Calculated properties

1. α-cristobalite SiO$_{2}$(101) with 4.9 Q³ silanols per nm², ordered monolayer of the silanetriol C10H7F17O3Si (O-H* + R-Si(OH)3 → O-Si(OH)2R* + H2O, R = 1H,1H,2H,2H-perfluorodecyl), 2.45 molecules per nm², 1 per cell: rev-vdW-DF2 (remark: this kind of calculation missed its lab check; the silanes aren't cross-linked) z$_{max}$(molecules) − z$_{max}$(uncoated surface), excluding H atoms 10.5 Å
2. bare Cu(100) substrate, ordered monolayer of the phosphonic acid C18H39O3P (R-PO(OH)2 → RPO3H* + ½ H2, R = octadecyl), 4.51 molecules per nm², 2 per cell: rev-vdW-DF2 (remark: this kind of calculation missed its lab check) z$_{max}$(molecules) − z$_{max}$(uncoated surface), excluding H atoms 21.1 Å
3. bare ($\bar{1}$11) surface of the monoclinic polymorph of HfO$_{2}$, ordered monolayer of the phosphonic acid C6H6F9O3P (R-PO(OH)2 → RPO3H* + H*, R = 1H,1H,2H,2H-perfluorohexyl, H* on a surface anion), 2.29 molecules per nm², 1 per cell: rev-vdW-DF2 (remark: this kind of calculation missed its lab check; protons moved, so the layer isn't quite the equation's product) z$_{max}$(molecules) − z$_{max}$(uncoated surface), excluding H atoms 7.0 Å
4. bare Mo(110) substrate, ordered monolayer of the carboxylic acid C19H38O2 (R-COOH → RCOO* + ½ H2, R = octadecyl), 4.09 molecules per nm², 2 per cell: rev-vdW-DF2 (remark: this kind of calculation missed its lab check; a carboxylate has bent over, and binds through its carbon too) z$_{max}$(molecules) − z$_{max}$(uncoated surface), excluding H atoms 18.0 Å
5. bare Ru(0001), ordered monolayer of the thiol C11H24S (R-SH → RS* + ½ H2, R = undecyl), 3.97 molecules per nm², 1 per cell: rev-vdW-DF2 (remark: this kind of calculation missed its lab check) z$_{max}$(molecules) − z$_{max}$(uncoated surface), excluding H atoms 12.1 Å
6. bare anatase TiO$_{2}$(101) slab, ordered monolayer of the amine C12H27N (R-NH2 → RNH2*, R = dodecyl), 3.45 molecules per nm², 2 per cell: rev-vdW-DF2 (remark: this kind of calculation missed its lab check) z$_{max}$(molecules) − z$_{max}$(uncoated surface), excluding H atoms 10.9 Å
7. bare α-Al2O3(0001), ordered monolayer of the phosphonic acid C18H39O3P (R-PO(OH)2 → RPO3H* + H*, R = octadecyl, H* on a surface anion), 2.56 molecules per nm², 1 per cell: rev-vdW-DF2 (remark: this kind of calculation missed its lab check; protons moved, so the layer isn't quite the equation's product; includes a rearrangement of the surface) z$_{max}$(molecules) − z$_{max}$(uncoated surface), excluding H atoms 14.3 Å
8. bare Co(0001) substrate, ordered monolayer of the carboxylic acid C12H24O2 (R-COOH → RCOO* + ½ H2, R = undecyl), 5.44 molecules per nm², 2 per cell: rev-vdW-DF2 (remark: this kind of calculation missed its lab check) z$_{max}$(molecules) − z$_{max}$(uncoated surface), excluding H atoms 15.8 Å
9. bare (001) surface of the monoclinic polymorph of WO$_{3}$, ordered monolayer of the thiol C11H24S (R-SH → RS* + H*, R = undecyl, H* on a surface anion), 3.69 molecules per nm², 2 per cell: rev-vdW-DF2 (remark: this kind of calculation missed its lab check; protons moved, so the layer isn't quite the equation's product) z$_{max}$(molecules) − z$_{max}$(uncoated surface), excluding H atoms 9.5 Å
10. bare W(110), ordered monolayer of the sulfonic acid C12H26O3S (R-SO3H → RSO3* + ½ H2, R = dodecyl), 4.04 molecules per nm², 2 per cell: rev-vdW-DF2 (remark: this kind of calculation missed its lab check) z$_{max}$(molecules) − z$_{max}$(uncoated surface), excluding H atoms 14.2 Å